Formula  Space group  Method  C–H nearest-neighbor distance [Å]  C–N nearest-neighbor distance [Å]  Nearest-neighbour spacing d(C–C) [Å]  C–Br nearest-neighbor distance [Å]
C22H14Br2N2  Pnc2  r2SCAN+rVV10  1.08  1.33  1.39  1.90